First-principles data

Ag1 Cl5 Hg1 Na2 (space group #36)
functional: r2SCAN+rVV10
electric field gradient V_zz at Ag: -7.43 ×10²¹ V/m²
EFG asymmetry parameter η at the Ag site: 0.62